With PET-OMat-S (machine-learned potential), we obtain for ordered Mg0.2Cd0.8S (No. 44) a Voigt–Reuss–Hill shear modulus of 18.24 GPa, an aggregate Young's modulus Y (VRH) of 49.16 GPa, a largest normal-mode wavenumber at the simulation cell's Brillouin-zone center of 331.1 cm-1, a Poisson's ratio (Voigt–Reuss–Hill average) of 0.347, a longitudinal sound velocity v_l (polycrystalline) of 4.346 km/s and an isotropic aggregate V_S of 2.102 km/s.

With GGA-PBEsol, we obtain for Sn3Si5GeC3 (No. 8) a Voigt–Reuss–Hill shear modulus of 64.60 GPa, an aggregate Young's modulus Y (VRH) of 160.0 GPa, a largest normal-mode wavenumber at the simulation cell's Brillouin-zone center of 709.7 cm-1, an E_mix (ref. SnGe2C and SnSi2C, both R3m) of 18.23 meV per atom, a Poisson's ratio (Voigt–Reuss–Hill average) of 0.238 and a Vickers hardness predicted by an empirical model of 9.755 GPa.

With PET-OMAD-S (machine-learned potential), we obtain for Sc3GeTe2 (No. 71) a Voigt–Reuss–Hill shear modulus of 45.80 GPa, an aggregate Young's modulus Y (VRH) of 112.5 GPa, a Poisson's ratio (Voigt–Reuss–Hill average) of 0.229, a longitudinal sound velocity v_l (polycrystalline) of 4.843 km/s, an isotropic aggregate V_S of 2.873 km/s and a Debye temperature from elastic constants of 332.7 K.

Calculations on ordered Cd0.25Hg0.25Zn0.5Se0.75Te0.25 (No. 1) with Stillinger-Weber (force field) yield a Voigt–Reuss–Hill shear modulus of 26.93 GPa, an aggregate Young's modulus Y (VRH) of 70.25 GPa, a largest normal-mode wavenumber at the simulation cell's Brillouin-zone center of 311.4 cm-1, an E_mix (ref. Cd2Zn2Se3Te and Hg2Zn2Se3Te, both C2) of -0.077 meV per atom, a Poisson's ratio (Voigt–Reuss–Hill average) of 0.304 and a longitudinal sound velocity v_l (polycrystalline) of 3.901 km/s.

Calculations on WCs2Br6 (No. 225) with GGA-PBEsol yield a Voigt–Reuss–Hill shear modulus of 6.70 GPa, an aggregate Young's modulus Y (VRH) of 17.07 GPa, a single-crystal elastic constant C11 of 19.01 GPa, a single-crystal elastic constant C12 of 9.38 GPa, a single-crystal elastic constant C44 of 8.35 GPa and a Poisson's ratio (Voigt–Reuss–Hill average) of 0.274.

Calculations on ordered LiBa0.5Ca0.5As (No. 164) with MACE-MPA-0 (machine-learned potential) yield a Voigt–Reuss–Hill shear modulus of 26.95 GPa, an aggregate Young's modulus Y (VRH) of 66.35 GPa, a single-crystal elastic constant C11 of 86.23 GPa, a single-crystal elastic constant C12 of 19.82 GPa, a single-crystal elastic constant C13 of 27.43 GPa and a single-crystal elastic constant C33 of 53.98 GPa.

With GGA-PBEsol, we obtain for Mg3NSb (No. 221) a Voigt–Reuss–Hill shear modulus of 64.50 GPa, an aggregate Young's modulus Y (VRH) of 154.0 GPa, a single-crystal elastic constant C11 of 152.7 GPa, a single-crystal elastic constant C12 of 49.48 GPa, a single-crystal elastic constant C44 of 74.88 GPa and a largest normal-mode wavenumber at the simulation cell's Brillouin-zone center of 454.6 cm-1.

Calculations on NiZnO2 (No. 47) with HSE yield a Voigt–Reuss–Hill shear modulus of 93.18 GPa, an aggregate Young's modulus Y (VRH) of 241.9 GPa, a largest normal-mode wavenumber at the simulation cell's Brillouin-zone center of 561.7 cm-1, a maximum local spin moment of 1.707 Bohr magnetons, a Poisson's ratio (Voigt–Reuss–Hill average) of 0.298 and a longitudinal sound velocity v_l (polycrystalline) of 6.863 km/s.

Calculations on AlScCu2O4 (No. 166) ((1+1) SL) with PET-MAD-S 1.6 (machine-learned potential) yield a Voigt–Reuss–Hill shear modulus of 64.60 GPa, an aggregate Young's modulus Y (VRH) of 171.2 GPa, a single-crystal elastic constant C11 of 244.4 GPa, a single-crystal elastic constant C12 of 85.80 GPa, a single-crystal elastic constant C13 of 96.05 GPa and a single-crystal elastic constant C33 of 501.5 GPa.

With MACE-MPA-0 (machine-learned potential), we obtain for ordered W0.5Mo0.5Ge0.25Si1.75 (No. 99) a Voigt–Reuss–Hill shear modulus of 180.4 GPa, an aggregate Young's modulus Y (VRH) of 439.3 GPa, a single-crystal elastic constant C11 of 490.9 GPa, a single-crystal elastic constant C12 of 179.2 GPa, a single-crystal elastic constant C13 of 119.4 GPa and a single-crystal elastic constant C33 of 516.4 GPa.

Calculations on ordered KGaSTe0.5Se0.5 (No. 6) with GGA-PBEsol yield a Voigt–Reuss–Hill shear modulus of 5.10 GPa, an aggregate Young's modulus Y (VRH) of 12.50 GPa, a Poisson's ratio (Voigt–Reuss–Hill average) of 0.226, a longitudinal sound velocity v_l (polycrystalline) of 2.108 km/s and an isotropic aggregate V_S of 1.255 km/s.

Calculations on ordered Ba0.5Sr0.5Al2 (No. 44) with PET-OMat-S (machine-learned potential) yield a Voigt–Reuss–Hill shear modulus of 31.63 GPa, an aggregate Young's modulus Y (VRH) of 75.23 GPa, a Poisson's ratio (Voigt–Reuss–Hill average) of 0.189, a longitudinal sound velocity v_l (polycrystalline) of 4.858 km/s, an isotropic aggregate V_S of 3.007 km/s and a Debye temperature from elastic constants of 331.8 K.